Crystal; Symmetry; System; Theory; Remark; Substitution energy [eV]
Hf1 Pd1 Sb1; Pnma; Bi-for-Sb substitution, 1 in 8; DFT (r2SCAN); -; 1.07
Sb2Se2Te; R3m; Ge substituting for Te, 1 in 7; r2SCAN+rVV10; -; 1.52
cadmium germanium phosphide chalcopyrite; -; Se-for-Ge substitution, 1 in 8; r2SCAN+rVV10; -; 2.65
5H-CaAlSi; P-6m2; Cd substituting for Ca (site 3 of 3), 1 in 15; vdW-DF2; doubtful; 1.82
C2 Ta3; R3̄m; Zr-for-Ta substitution (6-fold site), 1 in 21; hybrid DFT (HSE06); -; -0.54
pyrite platinum pernitride; -; Nb-for-Pt substitution, 1 in 8; DFT (r2SCAN); -; -0.60
wurtzite-derived zinc silicon nitride; -; Ta-for-Zn substitution, 1 in 8; r2SCAN+D3(BJ); -; 3.85
Cu1 Nb4 Si1; P4/mcc; Pt-for-Cu substitution, 1 in 4; optB86b-vdW; doubtful: it includes the strain energy of another functional's geometry; -1.35
Ba1 Pt2 Zn2; I4/mmm; K-for-Ba substitution, 1 in 5; DFT (PBEsol); -; 1.84
LaIrAl3; I4mm; Gd substituting for La, 1 in 5; DFT (PBEsol); -; 0.07
C2 W1 Y1; Pnma; B-for-C substitution (next to 2 W), 1 in 16; DFT (PBEsol); -; 0.49
La1 O6 Y3; R3; Lu-for-La substitution, 1 in 4; DFT (r2SCAN); -; -0.21
HfZrAl4; F-43m; Sc substituting for Zr, 1 in 4; DFT (r2SCAN); -; 0.24
CsCl-type iron monosilicide; -; Sn-for-Fe substitution, 1 in 16; DFT (PBEsol); -; 6.98
I6 V1 Zr1; P3̄1m; Te-for-I substitution, 1 in 18; DFT-LDA; "not the ground state; doubtful: it includes the strain energy of another functional's geometry"; 1.46
TaW3S6Se2; Pmm2; Cl substituting for Se, 1 in 4; OFR2; doubtful: it includes the strain energy of another functional's geometry; -0.69
B1 Co1 La1 N1; P4/nmm; C-for-B substitution, 1 in 8; mBEEF; doubtful: it includes the strain energy of another functional's geometry; 1.08
Al3 Co4 Ga1; Pmmm; Fe-for-Al substitution (site 2 of 2), 1 in 12; DFT (PBEsol); -; 1.39
NiAl3; Pnma; Si substituting for Ni, 1 in 8; BEEF-vdW; doubtful: it includes the strain energy of another functional's geometry; 2.31
MgZn3Si2O8; Imm2; Li substituting for Mg, 1 in 4; hybrid DFT (HSE06); -; 3.53
SrNbNO2; Ima2; S substituting for N, 1 in 6; DFT (r2SCAN); -; 0.69
C2 Mn3 Zn1; P6₃/mmc; Ni-for-Mn substitution (3-fold site), 1 in 24; MACE-MPA-0 (machine-learned potential); -; 0.53
Hf1 Mo3 Se2 Te6; P3m1; Cl-for-Te substitution (site 5 of 6), 1 in 24; hybrid DFT (HSE06); doubtful: it includes the strain energy of another functional's geometry; 0.28
Cd2 Mg1 S1 Se2; Cm; Bi-for-Se substitution (site 4 of 4), 1 in 12; DFT (PBEsol); -; 3.19